{"compound": "Na5InF8", "space_group": "R-3m", "system": "started as R-3m", "method": "r2SCAN meta-GGA", "median energy of the optical transitions [eV]": 14.21}
{"compound": "Na2CdBr4", "space_group": "Cmmm", "system": "-0.75% uniaxial strain along [001]", "method": "HSE06+BSE", "median energy of the optical transitions [eV]": 7.295}
{"compound": "wurtzite-stannite copper zinc silicon selenide", "system": "at 2 GPa", "method": "DFT-LDA", "median energy of the optical transitions [eV]": 4.271}
{"compound": "AuGa2PSe2", "space_group": "I-4m2", "system": "on the lattice of AgGa2PSe2", "method": "r2SCAN meta-GGA", "median energy of the optical transitions [eV]": 3.829}
{"compound": "8H-silicon carbide", "method": "r2SCAN+rVV10", "median energy of the optical transitions [eV]": 8.022}
{"compound": "β-SnS", "space_group": "Cmcm", "system": "+0.8% uniaxial strain along [010]", "method": "HSE06+BSE", "median energy of the optical transitions [eV]": 2.774}
{"compound": "In2GaAlN4", "space_group": "Amm2", "system": "+0.5% uniaxial strain along [100]", "method": "DFT (PBEsol)", "median energy of the optical transitions [eV]": 5.725, "energy relative to the unstrained cell [meV/atom]": 0.228, "uniaxial stress, positive in tension [GPa]": 1.062}
{"compound": "Zn8SeTe7", "space_group": "Pmm2", "system": "+2.4% shear strain between [100] and [001]", "method": "DFT (PBEsol)", "median energy of the optical transitions [eV]": 4.455, "energy relative to the unstrained cell [meV/atom]": 1.614, "shear stress [GPa]": 0.798}